compound; space group; system; functional; remark; result
diamond-cubic Ge; Fd-3m; interstitial vanadium (V, which isn't a vacancy), at the measured lattice, charge +2, spin 3/2, about Td symmetry, nucleus: Ge with 4 Ge at 2.44 to 2.52 Å and 1 V at 2.58 Å, 2.58 Å from the atom with the most spin, mean of 4 alike; r2SCAN on HSE06 geometries; -; net spin on the atom (in its Voronoi cell) 0.008 electrons
aqueous cleavage of the Si-Si bond of SiH(OH)-Si on an edge of a ten-atom cage cut from silicon and capped with H, as on a (100) face (a cluster model of silicon) by acid hydrolysis with H3O⁺; -; 3 extra explicit H2O, [etchant] = 1 M, direct route, no adduct; LC-ωPBE-D3(BJ)/SMD//B3LYP-D4; "this method missed its lab check; the change with temperature is unreliable; probably too high, as the hydronium must stay beside the bond"; "log10 of the Eyring rate per bond in s⁻¹ (80 °C, 1 mol/L of etchant) -11.5; log10 of the Eyring rate per bond in s⁻¹ (160 °C, 1 mol/L of etchant) -9.1"